Simulation summary

* threefold-coordinated Si atom (C_3≡Si•) near the interface of SiO2 on polar 4H-SiC faces, 0.8 Å into the 4H-SiC from interface 1, the Si face, (0001), of 4H-SiC against SiO2, total charge 0, reaction: Si-F → bare Si + F in a nearby bond: HISS + transition-state theory with a kT/h prefactor (remark: one path at one site in one model; the bonds that change differ from those named; not checked against measurements) log10 of the forward rate in s⁻¹ at 125 °C -13.7, log10 of the forward rate in s⁻¹ at 400 °C -2.6, log10(reverse rate / 1 s⁻¹) at 125 °C 8.7, log10(reverse rate / 1 s⁻¹) at 400 °C 10.7